Computed values

formula	space group	case	method	remark	common logarithm of the equilibrium pair formation constant at 100 °C (pairs over the product of unbound solutes, each normalised per host atom, at infinite dilution)
aluminum (Al)	Fm-3m	substitutional Cu-Cu pair on Al sites, 108-site supercell	RPBE on rescaled r2SCAN geometries	not checked against measurements; may not be converged with the k-mesh; only an order of magnitude, with no vibrational entropy	1.6